Calculated properties

Within r2SCAN, MnTaGe (Pnma) is found to have a plasma frequency of 2.31 eV, an RMS Fermi velocity of 3.07 ×10⁵ m/s, a figure of merit ρ0λ of 30.6 ×10⁻¹⁶ Ω m², a minimum plasma frequency of 2.19 eV, a maximum plasma energy ħω_p of 2.49 eV and a ρλ product along the best axis of 26.3 ×10⁻¹⁶ Ω m².

Pt7Ni5 (P-1) was studied in r2SCAN, where its plasma frequency equals 4.30 eV, its RMS Fermi velocity equals 3.19 ×10⁵ m/s, its figure of merit ρ0λ equals 10.7 ×10⁻¹⁶ Ω m², its minimum plasma frequency equals 4.01 eV, its maximum plasma energy ħω_p equals 4.58 eV and its ρλ product along the best axis equals 9.80 ×10⁻¹⁶ Ω m².

Ir4Mg8La (I4/mmm) was studied in r2SCAN, where its plasma frequency equals 3.93 eV, its RMS Fermi velocity equals 4.92 ×10⁵ m/s, its figure of merit ρ0λ equals 16.9 ×10⁻¹⁶ Ω m², its minimum plasma frequency equals 3.06 eV, its maximum plasma energy ħω_p equals 4.30 eV and its ρλ product along the best axis equals 14.7 ×10⁻¹⁶ Ω m².

Within r2SCAN+rVV10, CuAgPSe4 (I-4) is found to have a plasma frequency of 1.91 eV, an RMS Fermi velocity of 1.89 ×10⁵ m/s, a figure of merit ρ0λ of 28.5 ×10⁻¹⁶ Ω m², a minimum plasma frequency of 1.66 eV, a maximum plasma energy ħω_p of 2.03 eV and a ρλ product along the best axis of 26.8 ×10⁻¹⁶ Ω m².

Sc2AsS (P63/mmc) was studied in r2SCAN, where its plasma frequency equals 3.78 eV, its RMS Fermi velocity equals 4.73 ×10⁵ m/s, its figure of merit ρ0λ equals 17.1 ×10⁻¹⁶ Ω m², its minimum plasma frequency equals 2.76 eV, its maximum plasma energy ħω_p equals 4.19 eV and its ρλ product along the best axis equals 14.4 ×10⁻¹⁶ Ω m².

LaCm4N5 (I4) was studied in r2SCAN, where its plasma frequency equals 0.72 eV, its RMS Fermi velocity equals 3.24 ×10⁵ m/s, its figure of merit ρ0λ equals 345 ×10⁻¹⁶ Ω m², its minimum plasma frequency equals 0.45 eV, its maximum plasma energy ħω_p equals 0.82 eV and its ρλ product along the best axis equals 280 ×10⁻¹⁶ Ω m².

CuCa2As2 (C2/m) was studied in r2SCAN, where its plasma frequency equals 0.76 eV, its RMS Fermi velocity equals 2.63 ×10⁵ m/s, its figure of merit ρ0λ equals 280 ×10⁻¹⁶ Ω m², its minimum plasma frequency equals 0.51 eV, its maximum plasma energy ħω_p equals 1.05 eV and its ρλ product along the best axis equals 179 ×10⁻¹⁶ Ω m².

Sn3RuCa2 (P63/mmc) was studied in r2SCAN, where its plasma frequency equals 1.06 eV, its RMS Fermi velocity equals 2.64 ×10⁵ m/s, its figure of merit ρ0λ equals 138 ×10⁻¹⁶ Ω m², its minimum plasma frequency equals 0.99 eV, its maximum plasma energy ħω_p equals 1.10 eV and its ρλ product along the best axis equals 124 ×10⁻¹⁶ Ω m².

IrMgTb4 (F-43m) was studied in r2SCAN, where its plasma frequency equals 1.62 eV, its RMS Fermi velocity equals 1.88 ×10⁵ m/s and its figure of merit ρ0λ equals 37.5 ×10⁻¹⁶ Ω m².

Within r2SCAN+rVV10, PtNb2Se2S4 (C2/m) is found to have a plasma frequency of 2.32 eV, an RMS Fermi velocity of 5.50 ×10⁵ m/s, a figure of merit ρ0λ of 52.2 ×10⁻¹⁶ Ω m², a minimum plasma frequency of 0.35 eV, a maximum plasma energy ħω_p of 3.82 eV and a ρλ product along the best axis of 20.1 ×10⁻¹⁶ Ω m².

Within r2SCAN, NbTi5C4 (C2/m) is found to have a plasma frequency of 2.45 eV, an RMS Fermi velocity of 2.26 ×10⁵ m/s, a figure of merit ρ0λ of 21.9 ×10⁻¹⁶ Ω m², a minimum plasma frequency of 1.93 eV, a maximum plasma energy ħω_p of 2.92 eV and a ρλ product along the best axis of 15.2 ×10⁻¹⁶ Ω m².

Zn2AgMg (P4mm) was studied in r2SCAN, where its plasma frequency equals 7.25 eV, its RMS Fermi velocity equals 12.4 ×10⁵ m/s, its figure of merit ρ0λ equals 12.3 ×10⁻¹⁶ Ω m², its minimum plasma frequency equals 6.49 eV, its maximum plasma energy ħω_p equals 7.61 eV and its ρλ product along the best axis equals 11.6 ×10⁻¹⁶ Ω m².